Simulation summary

| Formula | Space group | Theory | Remark | Result |
|---|---|---|---|---|
| hexagonal MnCuOSe | P6_3mc, hexagonal | r2SCAN+rVV10 | - | V/N 14.7 Å³/atom |
| monoclinic CrMn2SbS6 | C2/c, monoclinic | r2SCAN+rVV10 | - | formation energy -0.77 eV per atom |
| triclinic MnMo2Hf | P1, triclinic | DFT (r2SCAN) | the magnetic order is undecided | net spin moment 0.00 μ_B/atom |
| Y2RhSb | Pnma | DFT (r2SCAN) | - | V/N 25.6 Å³/atom |